{"compound": "face-centered cubic Au", "method": "PBE", "remark": "doubtful", "density of states within about 0.4 eV of the Fermi level [states/eV per atom]": 0.348}
{"compound": "orthorhombic NiTa2Se5", "space_group": "Cmcm, No. 63", "method": "PBE+D3(BJ)", "formation energy [eV per atom]": -0.71}
{"compound": "rhombohedral WSiC2", "space_group": "R3m, No. 160", "system": "(11-20) surface plane, d_slab = 9.3 Å", "method": "WC", "work function [eV]": 4.69}
{"compound": "rhombohedral Si3C", "space_group": "R3m, No. 160", "system": "(11-20) surface plane, d_slab = 6.6 Å", "method": "PET-OMat-S (machine-learned potential)", "surface energy [J/m²]": 0.92}
{"compound": "tetragonal PtS", "system": "(101) surface plane, d_slab = 18.1 Å", "method": "PBEsol", "surface energy [J/m²]": 0.92}
{"compound": "Pb2ZrTiO6", "space_group": "P4mm", "system": "Nb substituting for Zr, 1 in 4", "method": "PBEsol", "substitution energy [eV]": 2.02}
{"compound": "orthorhombic InB2Sb3", "space_group": "Imm2, No. 44", "system": "(100) surface plane, d_slab = 5.9 Å", "method": "PBE", "remark": "doubtful", "density of states within about 0.2 eV of the Fermi level [states/eV per atom]": 0.227}
{"compound": "tetragonal GaLaSrO4", "space_group": "I4mm, No. 107", "method": "MACE-MPA-0 (machine-learned potential)", "formation energy [eV per atom]": -2.87}
{"compound": "rhombohedral AgCoY2Sb2", "space_group": "R3m, No. 160", "system": "Ag-site Pt, Pt doping level: 14.3%", "method": "PBEsol", "lattice constant a [Å]": 4.546, "lattice constant c [Å]": 22.32, "mean distance from the doped site to its 8 nearest neighbours [Å]": 2.822, "change in volume per atom [%]": -0.203}
{"compound": "monoclinic ordered ZrSSe0.5Te0.5", "space_group": "Pm, No. 6", "system": "sheet, thickness of 2 layers", "method": "PBE", "remark": "doubtful", "density of states within about 0.2 eV of the Fermi level [states/eV per atom]": 0.129}
{"compound": "orthorhombic AlGaScN3", "space_group": "Imm2, No. 44", "method": "MACE-MPA-0 (machine-learned potential)", "volume [Å³ per atom]": 10.0}
{"compound": "beta-Ga2O3", "system": "(100) surface plane, d_slab = 6.0 Å", "method": "PBEsol", "ionization potential [eV]": 7.10}
{"compound": "B1 HfN", "system": "(001) surface plane, d_slab = 6.8 Å", "method": "LDA", "density of states within about 0.2 eV of the Fermi level [states/eV per atom]": 0.340}
{"compound": "TaWSe4", "space_group": "Pmmn", "system": "sheet, 2 layers", "method": "PBE+D3(BJ)", "mean distance to the nearest neighbour [Å]": 2.553, "height between the outermost atoms [Å]": 9.752, "mean spacing of the layers [Å]": 6.324}
{"compound": "trigonal ordered CuIn0.5Ga0.5O2", "space_group": "P-3m1, No. 164", "system": "(11-20) surface plane, d_slab = 4.7 Å", "method": "PBEsol", "ionization potential [eV]": 4.68}
{"compound": "trigonal GeC5", "space_group": "P3m1, No. 156", "system": "(11-20) surface plane, d_slab = 4.1 Å", "method": "rev-vdW-DF2", "calculated band gap [eV]": 0.00}
{"compound": "trigonal Pd2ZnCu3", "space_group": "P-3m1, No. 164", "method": "WC", "remark": "doubtful: it includes the strain energy of another functional's geometry", "energy of mixing from CuZn and CuPd in the Pm-3m structure [meV/atom]": -53.67}
{"compound": "orthorhombic BiSrO2I", "space_group": "Cmcm, No. 63", "system": "(100) surface plane, d_slab = 5.9 Å", "method": "PBEsol", "electron affinity [eV]": 3.73}
{"compound": "Pt4InSb", "space_group": "C2/m", "system": "(010) surface, 5.9 Å film", "method": "PBEsol", "surface energy [J/m²]": 1.55}
{"compound": "orthorhombic ordered Hf0.5Zr0.5O2", "space_group": "Pmmn, No. 59", "method": "r2SCAN", "remark": "doubtful: it includes the strain energy of another functional's geometry", "formation energy [eV per atom]": -3.81}
{"compound": "monoclinic InScSi2O7", "space_group": "C2, No. 5", "system": "O-site N (site 3 of 4), 1-in-21 replacement", "method": "PBE", "net spin moment of the cell [μB]": 1, "largest spin moment on one atom [μB]": 0.768}
{"compound": "orthorhombic ordered Cd0.2Hg0.8Se0.8Te0.2", "space_group": "Imm2, No. 44", "system": "(010) surface plane, d_slab = 9.0 Å", "method": "PBE", "ionization potential [eV]": 5.25}
{"compound": "Sn2NBr", "system": "sheet", "method": "HSEsol", "calculated band gap [eV]": 1.06}
{"compound": "rhombohedral Nb2CN", "space_group": "R-3m, No. 166", "system": "(10-10) surface plane, d_slab = 4.5 Å", "method": "PBE", "density of states within about 0.2 eV of the Fermi level [states/eV per atom]": 0.623}
{"compound": "trirutile MgSb2O6", "system": "neutral vacancy on the O sublattice (site 2 of 2), supercell size: 36 atoms", "method": "r2SCAN", "mean outward shift of the defect site's first shell of neighbours [Å]": -0.020, "largest shift of a host atom [Å]": 0.085}
{"compound": "CsPbBr2Cl", "space_group": "P4/mmm", "method": "MACE-MPA-0 (machine-learned potential)", "shear modulus (Hill average) [GPa]": 8.49, "Young's modulus (Hill average) [GPa]": 22.41, "highest zone-centre vibration of the computed cell [cm⁻¹]": 104.4, "Poisson's ratio (Hill average)": 0.321, "longitudinal speed of sound in a polycrystal [km/s]": 2.743, "transverse speed of sound in a polycrystal [km/s]": 1.410}
{"compound": "orthorhombic ZnNiAs2Te2", "space_group": "Pmn21, No. 31", "method": "PBEsol", "lattice constant a [Å]": 4.357, "lattice constant b [Å]": 12.42, "lattice constant c [Å]": 5.420, "density [g/cm³]": 5.992, "mean distance to the nearest neighbour [Å]": 2.392, "shortest distance between two atoms [Å]": 2.202}
{"compound": "monoclinic Al2B4P3N3", "space_group": "C2, No. 5", "method": "MACE-MPA-0 (machine-learned potential)", "volume [Å³ per atom]": 10.6}
{"compound": "monoclinic CuAuHf4", "space_group": "C2/m, No. 12", "system": "(100) surface plane, d_slab = 22.9 Å", "method": "PBE", "mean distance to the nearest neighbour [Å]": 2.870, "distance between the film's outermost nuclei [Å]": 20.71, "shortest distance between two atoms [Å]": 2.767}
{"compound": "Si2CGe", "space_group": "Pmn21", "system": "(100) surface, 12.4 Å film", "method": "PBE", "mean distance to the nearest neighbour [Å]": 2.015, "distance between the film's outermost nuclei [Å]": 11.59, "shortest distance between two atoms [Å]": 1.794}
{"compound": "tetragonal RhLi4H4", "space_group": "I4/m, No. 87", "system": "(001) surface plane, d_slab = 6.1 Å", "method": "PBE+rVV10L", "remark": "doubtful: it includes the strain energy of another functional's geometry", "surface energy [J/m²]": 0.75}
{"compound": "tetragonal LaOCl", "system": "Cl-site S, 1-in-8 replacement", "method": "PBE", "substitution energy [eV]": 2.95}